DFT results

With PET-OMat-S (machine-learned potential), we obtain for ordered GaSb₀.₂₅As₀.₇₅ (No. 215) an isotropic shear modulus μ (Hill approximation) of 35.08 GPa, a VRH Young's modulus of 86.55 GPa, an alloy formation enthalpy from the F4̄3m parent compounds GaSb and GaAs of 22.48 meV per atom, a Poisson's ratio (Hill) of 0.234, an empirically estimated Vickers hardness of 5.297 GPa and a polycrystalline longitudinal elastic wave velocity v_l of 4.439 km/s.
Calculations on a niobium dopant on a hafnium site in D023 HfAl₃ (No. 139) (25% Nb substitution) with PBEsol yield a DOS near E_F (about ±0.4 eV) of 0.324 states/eV per atom.
With PBE+D3(BJ), we obtain for a two-dimensional structure of MoVS₄ (No. 51) (thickness of 2 layers) a work function of 5.94 eV.
With PET-MAD-S 1.6 (machine-learned potential), we obtain for the ordered Hf₀.₆Ti₀.₄N(100) surface (No. 12) (9.1 Å thick film) a surface energy σ of 2.79 J/m2.
Calculations on the (010) surface of Ga2AlAsSb2 (Imm2) (8.5 Å film) with LAK (remark: doubtful: it includes the strain energy of another functional's geometry) yield a surface energy σ of 0.59 J/m2.
Calculations on a two-dimensional structure of ordered MoS₁.₅Se₀.₅ (No. 12) (thickness of 2 layers) with PBE+D3(BJ) yield a directionally averaged hole effective mass (harmonic mean) of 0.904 m0.
Calculations on InBi (No. 194) with PBE+D3(BJ) yield a theoretical E_gap of 0.00 eV.
Calculations on ScSb₃Se₂Te₄ (No. 8) with r2SCAN yield a theoretical maximum bandgap in the neighbourhood of the Fermi energy of 0.283 eV and a theoretical energy gap between occupied and unoccupied states of 0.283 eV.